Simulation summary

Calculations on TaP (P-6m2) with r2SCAN meta-GGA yield an atomic volume of 15.8 Å3/atom.

Calculations on a neutral P-on-Al antisite in zinc-blende AlP (F-43m) (54-atom cell, P-rich) with DFT (PBE) yield an energy of formation of 1.73 eV.

With DFT (PBEsol), we obtain for a (100) slab of tetragonal hafnium dihydride (5.2 Å thick film) a specific surface energy of 2.15 J m-2.

With r2SCAN+rVV10, we obtain for Hf3Ge3N4O6 (#38) a formation energy per atom of -1.87 eV per atom.